* LiTlPu2S4 in Cmcm: r2SCAN shifted to the HSE06 gap refractive index at long wavelengths 2.49, electronic permittivity 6.20, refractive index at 589 nm 2.36, birefringence at long wavelengths 0.208, birefringence at 589 nm 0.137, onset of direct absorption at 1 per μm 1.95 eV